CuPt-ordered InAs<sub>0.5</sub>P<sub>0.5</sub> [R3m]
functional: r²SCAN+rVV10
volume: 26.8 Å³ per atom

In<sub>2</sub>AlP<sub>3</sub> (100) [I-4m2], outermost layer In<sub>2</sub>AlP<sub>3</sub>, subsurface In<sub>2</sub>AlP<sub>3</sub>
functional: r²SCAN
outer atoms move out from slab middle (In): -0.42 Å
outer atoms move out from slab middle (Al): -0.47 Å

Cs<sub>2</sub>ZrF<sub>6</sub> [P-3m1], vacancy on the F sublattice (VF)
functional: DD-RSH-CAM
transition level above valence band (+1/0): 10.03 eV
transition level below conduction band (+1/0): 3.27 eV
transition level above valence band (0/-1): 11.72 eV
transition level below conduction band (0/-1): 1.58 eV

hexagonal La<sub>2</sub>O<sub>3</sub> [P-3m1], vacancy–Zr complex (VLa–ZrLa)
functional: r²SCAN
remark: the host may rearrange around Zr_La–v_La(0)
transition level above valence band (0/-2): 0.82 eV

ordered MgSe<sub>0.5</sub>S<sub>0.5</sub> [R-3m], neutral vacancy on the S sublattice (VS), sulfur-rich environment
functional: r²SCAN
unrelaxed formation energy: 4.85 eV
change of net moment: 0.0 μB

Li<sub>4</sub>Ba<sub>3</sub>Bi<sub>4</sub> (100) [Immm], outermost layer Li<sub>4</sub>Ba<sub>3</sub>Bi<sub>4</sub>, subsurface Li<sub>4</sub>Ba<sub>3</sub>Bi<sub>4</sub>
functional: r²SCAN+rVV10
surface energy: 0.78 J/m²

zinc-blende GaAs [F-43m], Bi-for-Ga substitution (BiGa)
functional: DD-RSH-CAM
remark: further charges may be stable
zero phonon line (hole capture at charge 0): 0.91 eV
relaxation energy (hole capture at charge 0): 0.18 eV
mean phonon energy (hole capture at charge 0): 24 meV
lower bound on the Huang Rhys factor (hole capture at charge 0): 7.3
classical barrier to nonradiative capture (hole capture at charge 0): 0.76 eV
emission peak if radiative (hole capture at charge 0): 0.74 eV

tetragonal SiS<sub>2</sub>, Cl-for-S substitution (ClS)
functional: r²SCAN with HSE06 band edges
unpaired electrons (charge +1): 0.00
unpaired electrons (charge 0): 1
unpaired electrons (charge -1): 0.00

Co4B6O13 [I-43m], (100) surface, ending in half a plane of B over 2 Co
functional: r²SCAN+U
outer atoms move out from slab middle (B): 0.20 Å

UAu2In [Fm-3m], (110) surface, ending in UAu2In over UAu2In
functional: r²SCAN
work function: 3.70 eV

zero-dimensional perovskite Cs<sub>4</sub>PbBr<sub>6</sub> [R-3c], Cs_Pb + Pb_Cs antisite pair, charge: 0
functional: r²SCAN+rVV10
energy to exchange two nearby atoms: 0.94 eV

Mn<sub>2</sub>Te<sub>2</sub>S [R-3m]
functional: r²SCAN+rVV10
computed layer band gap: 0.00 eV